Task: estimate the optB88-vdW result for the (110) face of tetragonal Hf5NbRu4 (P4/mmm) (9.1 Å film) (remark: doubtful: it includes the strain energy of another functional's geometry).
Answer: E_surf 2.3 J/m^2

Task: estimate the hybrid DFT (HSE06) result for Ti(In) in tetragonal AgCd2InS4 (I-42m) (1 in 5).
Answer: calculated energy gap between occupied and unoccupied states 1.294 eV, net spin magnetic moment per cell 1 Bohr magnetons and maximum local spin moment 0.836 Bohr magnetons

Q: What does HSEsol+SOC give for the (001) face of monoclinic InGaTe3 (P21/c) (11.0 Å film)?
A: The conduction band minimum below the vacuum level is 4.1 eV.

Q: What does DFT-PBEsol give for ZrU3S4Se4 (Pm)?
A: The formation energy is -1.3 eV per atom.

Task: estimate the DFT (r2SCAN) result for Si(Al) in A15 Mo3Al (Pm-3n) (1 in 8).
Answer: length of lattice vector a 4.939 Å, ⟨d⟩ from the doped site to its 12 NNs 2.743 Å and volumetric strain based on volume per atom -0.442 %

Q: What does DFT (r2SCAN) give for Tl(Sn) in tetragonal Sn2TiO4 (P42/mbc) (1 in 8)?
A: The substitution energy is 1.2 eV.

Q: What does WC give for Heusler ScPd2Pb?
A: The DOS near E_F (about ±0.4 eV) is 0.488 states/eV per atom.

Q: What does vdW-DF-C09 give for the (010) face of monoclinic AlCu (P21/m) (6.0 Å film)?
A: The DOS near E_F (about ±0.2 eV) is 0.429 states/eV per atom.

Task: estimate the HISS+SOC result for the (100) surface of IrRhNi2 (I-4m2) (3.6 Å film) (remark: doubtful: it includes the strain energy of another functional's geometry).
Answer: E_surf 2.5 J/m^2

Task: estimate the r²SCAN+SOC result for the (001) face of monoclinic CoNi2Se4 (C2/m) (15.9 Å film).
Answer: DOS near E_F (about ±0.2 eV) 0.712 states/eV per atom

Q: What does DFT (r2SCAN) give for Ge substituting for In (14-fold site) in Ca4MgIn3 (R-3m) (1 in 12)?
A: The substitution energy is 0.0 eV.

Task: estimate the PET-MAD-S 1.6 (machine-learned potential) result for Mg3Y3Hg3TlIn2 (Imm2).
Answer: bulk modulus B_0 55 GPa

Task: estimate the DFT-PBEsol result for the (110) face of orthorhombic Co4PdNi (Amm2) (6.4 Å film).
Answer: DOS near E_F (about ±0.2 eV) 1.155 states/eV per atom, near-E_F spin polarization -70.33 % and maximum local spin moment 1.921 Bohr magnetons

Q: What does DFT (r2SCAN) give for orthorhombic ordered In0.75Al0.25Sb0.25As0.75 (Amm2)?
A: The ΔH_mix relative to In3AlSb4 (Amm2) and In3AlAs4 (Amm2) is 9.916 meV per atom.

Q: What does DFT (r2SCAN) give for Zn(Rh)^{×} in tetragonal TaRhCoZn (I-4m2) (32-atom cell)?
A: The DOS near E_F (about ±0.4 eV) is 0.441 states/eV per atom.

Q: What does PET-MAD-S 1.6 (machine-learned potential) give for Zr(Hf) in rhombohedral Hf2Mn3Ga (R-3m) (1 in 8)?
A: The substitution energy is 0.1 eV.

Q: What does DFT (LDA) give for NiAsS (Pca21) (remark: doubtful: it includes the strain energy of another functional's geometry)?
A: The formation energy is -0.4 eV per atom.

Task: estimate the SevenNet-0 (machine-learned potential) result for the (11-20) face of trigonal ordered Hf0.75Ti0.25P (P3m1) (9.0 Å film).
Answer: E_surf 1.5 J/m^2

Q: What does HSE06+D3(BJ) give for a sheet of V2S (P4/nmm) (2 layers)?
A: The work function is 4.3 eV.

Task: estimate the DFT (r2SCAN) result for the (100) face of tetragonal SrLa4Te5 (I4/mmm) (9.1 Å film).
Answer: work function 2.7 eV

Task: estimate the PET-OMAD-S (machine-learned potential) result for the (11-20) surface of Mg4IrPtIn2 (P-6m2) (6.9 Å film).
Answer: E_surf 1.0 J/m^2

Task: estimate the PET-OMat-S (machine-learned potential) result for tetragonal ordered InP0.5Sb0.5 (I-42d).
Answer: VRH shear modulus G 24.53 GPa, VRH Young's modulus 62.48 GPa, C11 68.31 GPa, C12 34.98 GPa, C13 35.49 GPa and C33 65.38 GPa

Task: estimate the r²SCAN+D3(BJ) result for the (110) face of monoclinic Y2V2O7 (C2/m) (10.7 Å film) (remark: doubtful: it includes the strain energy of another functional's geometry).
Answer: E_surf 1.1 J/m^2

Task: estimate the DFT (LDA) result for the (100) surface of MgPb2SSe2 (Imm2) (10.2 Å film).
Answer: conduction band minimum below the vacuum level 4.3 eV